Calculated properties

BeGa23Nb5PO48 [Cm] / r2SCAN / volume 11.2 Å³ per atom
Li4Mg2GeSi3Te4S8 [P1] / HSE06 / calculated least direct gap 2.43 eV / calculated band gap with spin-orbit coupling 2.12 eV
LiRuO3 [R-3] / r2SCAN / mean surface energy of the equilibrium shape 0.55 J/m² / share of the equilibrium shape on its main form of face 60 % / flatness of the equilibrium shape 3.34 / elongation of the equilibrium shape 1 / sphericity of the equilibrium shape 0.72 / formation energy of a 5 nm particle -1.394 eV per atom
YZr2N3 [I4/mmm] / HSE06 / calculated band gap 0.00 eV
Zr4Co2C [Fd-3m] / r2SCAN / shear modulus 74 GPa / Young's modulus 189 GPa
Lu2MgHfAs4 [I4/mmm] / r2SCAN / energy of formation -1.28 eV per atom
Li2VCl6 [R-3] / r2SCAN+rVV10 / energy of formation -1.76 eV per atom
(001)-oriented Tc2Si surface [I4/mmm] / r2SCAN / surface energy 2.47 J/m²